Calculated properties

elemental silicon (Si), complex formed by an Au substitutional and the Fe interstitial, charge -1, spin 2, about Cs symmetry, nucleus: Fe with 9 Si at 2.41 to 2.88 Å and 1 Au at 2.53 Å, part of the defect and with the most spin by hybrid DFT (HSE06) (remark: transition-metal guests' couplings missed their lab check; the ground state is unsure; the orbital term is left out, and may be large) => isotropic ⁵⁷Fe hyperfine coupling constant A_iso -6.15 MHz, ⁵⁷Fe dipolar hyperfine parameter A_dip (A∥ = A_iso + 2A_dip) 2.10 MHz
wurtzite GaN (space group P63mc), Fe on Ga's site next to O on N's site, charge 0, spin 2, about Cs symmetry, nucleus: Fe with 3 N at 1.98 to 2.07 Å and 1 O at 2.20 Å, part of the defect and with the most spin by PBEsol on HSE06 geometries (remark: transition-metal guests' couplings missed their lab check; the orbital term is left out, and may be large) => isotropic ⁵⁷Fe hyperfine coupling constant A_iso -7.72 MHz, ⁵⁷Fe dipolar hyperfine parameter A_dip (A∥ = A_iso + 2A_dip) 5.11 MHz